formula  symmetry  functional  result
TiFe3  Fm-3m, No. 225  r²SCAN  magnetic moment per atom 1.35 Bohr magnetons per atom
Cu6AuSi  P-6m2, No. 187  r²SCAN  L* value 86; CIELAB a* 1; b* value 9; C* 9
Na2TbHoS4  P2/m  r²SCAN  electron effective mass 0.57 m₀
CsWCl6  R-3, No. 148  r2SCAN+U+rVV10  separation of the two highest valence bands in the VBM spin channel 0.89 eV
CaAgF4  I41/a  r²SCAN  mean local plus induced spin moment per Ag atom 1 μ_B
PtRhF6  C2, No. 5  r2SCAN shifted to the HSE06 gap  589 nm refractive index along an indicatrix axis inclined at 34° to a 2.23; refractive index along the b axis at 589 nm 2.30; refractive index (589 nm, 29° from c) 2.82
V3Mn  Pm-3n, No. 223  r²SCAN  Re(ε) at 633 nm -10; absorptive part ε2 of the complex permittivity for 633 nm light 31
CeScS3  Pnma  r²SCAN  average net Bader charge per Ce atom 1.93 e; average net Bader charge per Sc atom 1.87 e; average net Bader charge per S atom -1.27 e
Nb2Ru5GaB2  P4/mbm, No. 127  r²SCAN  formation energy from the elements -0.56 eV/atom
FeCoB  Pmma, No. 51  r²SCAN  average Bader volume of Fe 9.2 Å3; average Bader volume of Co 10.1 Å3; average Bader volume of B 7.9 Å3
Sc3Cu8  C2/m  r²SCAN  Im ε_inter at ħω = 0.5 eV 53; Im ε_inter at ħω = 0.75 eV 42; Im ε_inter at ħω = 1 eV 41; Im ε_inter at ħω = 1.25 eV 26; Im ε_inter at ħω = 1.5 eV 20; Im ε_inter at ħω = 2 eV 14
CaNi3Zn2  P6/mmm, No. 191  r²SCAN  Ni 3d electron count per atom (filled states) 9.0; nickel 3d band centre (filled states only, Fermi level at zero) -1.57 eV; Zn 3d electron count per atom (filled states) 10; zinc 3d band centre (filled states only, Fermi level at zero) -7.40 eV